{"compound": "LaIrP (lanthanum iridium phosphide)", "space_group": "I41md", "method": "PBEsol", "electron-phonon resistivity at 300 K [μΩ·cm]": 122.7}
{"compound": "Ga2AlB3N2As4", "space_group": "Cm", "method": "PBEsol", "V/N [A^3/atom]": 14.5}